DFT results

1. Tl2HfCl4IBr (Cm): PET-OMat-S (machine-learned potential) (remark: doubtful: it relaxed to a cell whose proportions differ from the given one's by over 8%) polycrystalline shear wave velocity 0.596 km s⁻¹, θD from the mean sound velocity 60.88 K
2. Sc₂Au₂Zn₃ (C2/m), (100)-oriented surface, 4.4 Å film: r2SCAN+rVV10 surface formation energy 1.6 J/m^2
3. HfTaC2 (P4/nmm), (100) surface, 4.8 Å film: DFT-HSE06 (remark: doubtful: it includes the strain energy of another functional's geometry) surface formation energy 3.9 J/m^2
4. YAgSe₂ (P4̄2₁m): DFT-HSE06 a-axis length 6.777 angstrom, cell length c 4.279 angstrom, density 5.994 g/cc, mean NN distance 2.746 angstrom, shortest interatomic contact 2.710 angstrom; vs experiment: YAgSe2 (orthorhombic, AgErSe2 type, P212121): density = 5.79 g/cm³ (X-ray density)
5. SrAu2SiSe4 (I222), (010) surface, 7.7 Å film: DFT-HSE06 valence band maximum below the vacuum level 6.1 eV
6. AuSnBi (P3m1), (112̄0)-oriented surface, 8.4 Å film: DFT-PBEsol mean NN distance 2.782 angstrom, geometric slab thickness excluding atomic radii 6.159 angstrom, shortest interatomic contact 2.726 angstrom
7. monoclinic aluminium niobate, hafnium-for-aluminum substitution, 1 in 6: GW (G0W0@r2SCAN) calculated largest Eg near the Fermi energy 3.907 eV, calculated energy gap between occupied and unoccupied states 1.144 eV
8. TiFePt₂ (I4/mmm), (100)-oriented surface, 3.8 Å film: DFT-PBEsol (remark: doubtful) net spin moment 0.6 μB per atom
9. NaAlP₂Se₆ (C2), two-dimensional crystal, 1 layer: DFT (LDA) calculated energy gap 2.1 eV
10. HgAl₂Se₂ (C2/m): DFT-HSE06 calculated energy gap 1.7 eV
11. ZrTi5NbN7 (Cm), O substituting for N (site 1 of 7), 1 in 21: DFT-PBEsol density of states within about 0.4 eV of the Fermi energy 0.412 states/eV per atom
12. MoFe₂Pt₃ (P4/mmm), (110)-oriented surface, 5.7 Å film: DFT-r2SCAN workfunction 4.9 eV